First-principles data

| compound | symmetry | functional | remark | formation energy [eV per atom] |
|---|---|---|---|---|
| trigonal Cd<sub>3</sub>HgMg<sub>2</sub>S<sub>3</sub>Te<sub>3</sub> | P31m | DFT-PBEsol | - | -0.58 |
| LiGaS2 | P-4m2 | TM | - | -1.08 |
| tetragonal BaMgSn | P4/nmm | PET-OMat-S (machine-learned potential) | - | -0.58 |
| orthorhombic AsMgSbSr<sub>2</sub> | Cmc2<sub>1</sub> | DFT (LDA) | doubtful: it includes the strain energy of another functional's geometry | -1.03 |
| CsNaPH | P3m1 | DFT-r2SCAN | - | -0.44 |
| RbKMgO2 | I4mm | DFT-PBEsol | - | -1.37 |
| cubic In<sub>2</sub>Rh | Fm-3m | DFT-r2SCAN | - | -0.40 |
| tetragonal AlGaNi<sub>2</sub> | P4/mmm | PET-OMat-S (machine-learned potential) | - | -0.51 |
| orthorhombic BrCl<sub>5</sub>CsGeTl | Imm2 | DFT (LDA) | doubtful: it includes the strain energy of another functional's geometry | -1.30 |
| orthorhombic In<sub>5</sub>La<sub>2</sub>Rh<sub>4</sub>Zn | Cmmm | DFT-HSE06 | - | -0.64 |
| orthorhombic Au<sub>3</sub>Cu<sub>3</sub>Ga<sub>2</sub> | Fmmm | PET-OMAD-S (machine-learned potential) | - | -0.09 |
| orthorhombic Ga<sub>3</sub>In<sub>3</sub>NPSb<sub>4</sub> | Pmm2 | DFT-HSE06 | - | -0.07 |
| tetragonal BaFTe<sub>2</sub>Y | P4/mmm | DFT-HSE06 | doubtful: it includes the strain energy of another functional's geometry | -2.49 |
| triclinic B<sub>3</sub>RbS<sub>5</sub> | P1 | DFT-PBEsol | - | -0.66 |
| MgSrZn2O4 | I-42m | SevenNet-l3i5 (machine-learned potential) | - | -1.98 |
| tetragonal InMn<sub>2</sub>Sn | P4/mmm | rev-vdW-DF2 | not the ground state | 0.28 |